Calculations on the neutral O_i defect in TaS2 (R-3m) (24-atom supercell) with vdW-DF-C09 yield a density of states within about 0.4 eV of the Fermi energy of 0.417 states/eV per atom. With r2SCAN+rVV10, we obtain for In substituting for Si (site 3 of 3) in Si5C3Ge2 (I-4m2) (20% In) a density of states within about 0.4 eV of the Fermi energy of 0.117 states/eV per atom. With DFT (PBEsol), we obtain for a neutral C vacancy (next to 3 Nb and 2 Ta) in TaNbC2 (P-6m2) (32-atom cell) a density of states within about 0.4 eV of the Fermi energy of 0.401 states/eV per atom. With DFT (PBEsol), we obtain for a neutral Ni vacancy in ZrNi2 (Fd-3m) (24-atom cell) a density of states within about 0.4 eV of the Fermi energy of 1.079 states/eV per atom. Calculations on the neutral V_C defect (site 2 of 4) in Sn2Si3C4Ge (Cm) (30-atom supercell) with DFT-LDA yield a density of states within about 0.4 eV of the Fermi energy of 0.240 states/eV per atom. Calculations on MoNbS4 (Cm) with PBE+D3(BJ) (remark: doubtful) yield a density of states within about 0.4 eV of the Fermi energy of 0.439 states/eV per atom. With r2SCAN meta-GGA, we obtain for the neutral V_Bi defect in anti-ThCr2Si2-type BiLa2O2 (25-atom supercell) a density of states within about 0.4 eV of the Fermi energy of 0.219 states/eV per atom. With LAK, we obtain for NaO3 (I4/mcm) (remark: doubtful) a density of states within about 0.4 eV of the Fermi energy of 0.548 states/eV per atom. Calculations on IrBa2O4 (I4/mmm) with DFT-LDA yield a density of states within about 0.4 eV of the Fermi energy of 0.424 states/eV per atom. Calculations on Al3Ti (C2/m) with DFT (PBEsol) yield a density of states within about 0.4 eV of the Fermi energy of 0.589 states/eV per atom. With MS2, we obtain for the Nb_Ta defect in TaZrCN (R3m) (25% Nb-doped, under +4.5% (0001) epitaxial strain) a density of states within about 0.4 eV of the Fermi energy of 0.339 states/eV per atom. Calculations on Sn substituting for Al (site 1 of 3) in D023 ZrAl3 (I4/mmm) (1 in 30) with r2SCAN meta-GGA yield a density of states within about 0.4 eV of the Fermi energy of 0.257 states/eV per atom. Calculations on the neutral V_In defect (8-fold site) in BiIn5 (R-3m) (24-atom supercell) with DFT (PBE) yield a density of states within about 0.4 eV of the Fermi energy of 0.466 states/eV per atom. With vdW-DF, we obtain for the neutral C_i defect in YC6 (P6_3/mmc) (42-atom supercell) a density of states within about 0.4 eV of the Fermi energy of 0.200 states/eV per atom. Calculations on TaMo2B6 (P6/mmm) with DFT (PBEsol) yield a density of states within about 0.4 eV of the Fermi energy of 0.447 states/eV per atom. With r2SCAN meta-GGA, we obtain for Nb2Ta4TiHfC8 (P-1) a density of states within about 0.4 eV of the Fermi energy of 0.304 states/eV per atom and an E_mix (ref. TiTa2NbC4 and HfTa2NbC4, both C2/m) of 3.466 meV per atom.